Formula	Space group	Case	Method	Remark	Electron affinity [eV]
(001) monoclinic potassium gold(III) chloride surface	P2₁/c	18.1-Å-thick slab	r2SCAN-L	-	4.97
HgGaTeI	-	Ge(Ga) defect in a sheet, 1-in-9 replacement	HSE06	doubtful	4.25